First-principles data

Within r²SCAN, CdCu<sub>2</sub>SiSeS<sub>3</sub> in #8 is found to have an electron polaron coupling constant α of 0.386, an e⁻ polaron binding energy of 12 meV, an effective mass of the electron polaron of 0.21 mₑ, a Fröhlich coupling constant α for holes of 0.851, a polaron binding energy E<sub>p</sub> (holes) of 26 meV and a hole polaron effective mass of 0.97 mₑ.
Within r²SCAN, Ag<sub>3</sub>P<sub>11</sub> in #8 is found to have an electron polaron coupling constant α of 0.078, an e⁻ polaron binding energy of 1.7 meV, an effective mass of the electron polaron of 0.52 mₑ, a Fröhlich coupling constant α for holes of 0.065, a polaron binding energy E<sub>p</sub> (holes) of 1.4 meV and a hole polaron effective mass of 0.36 mₑ.
Within r²SCAN+rVV10 and r²SCAN, GaAlSeS in P3m1 is found to have an electron polaron coupling constant α of 0.587, an e⁻ polaron binding energy of 25 meV, an effective mass of the electron polaron of 0.59 mₑ, a Fröhlich coupling constant α for holes of 0.806, a polaron binding energy E<sub>p</sub> (holes) of 34 meV and a hole polaron effective mass of 0.71 mₑ.
Sn<sub>3</sub>Sr<sub>2</sub>O<sub>8</sub> in #186 was studied in r²SCAN, where its electron polaron coupling constant α equals 1.66, its e⁻ polaron binding energy equals 104 meV, its effective mass of the electron polaron equals 0.49 mₑ, its Fröhlich coupling constant α for holes equals 8.88 and its effective longitudinal optical phonon frequency equals 61 meV.
hexagonal BaI<sub>2</sub> was studied in r²SCAN+rVV10 and r²SCAN, where its electron polaron coupling constant α equals 3.65, its e⁻ polaron binding energy equals 49 meV, its effective mass of the electron polaron equals 1.2 mₑ and its effective longitudinal optical phonon frequency equals 13 meV.
Ti<sub>2</sub>O<sub>9</sub>P<sub>2</sub> in #2 was studied in r²SCAN, where its electron polaron coupling constant α equals 9.37, its Fröhlich coupling constant α for holes equals 8.28 and its effective longitudinal optical phonon frequency equals 92 meV.
Within r²SCAN, FeSbS in #14 is found to have an electron polaron coupling constant α of 0.630, an e⁻ polaron binding energy of 25 meV, an effective mass of the electron polaron of 4.8 mₑ and an effective longitudinal optical phonon frequency of 40 meV.
Within r²SCAN, cristobalite-like BPO<sub>4</sub> is found to have an electron polaron coupling constant α of 1.43, an e⁻ polaron binding energy of 195 meV, an effective mass of the electron polaron of 0.74 mₑ and an effective longitudinal optical phonon frequency of 134 meV.